According to DFT (r2SCAN), Zr3NbN4 in Cmmm, no. 65 has an E_f of -1.74 eV/atom.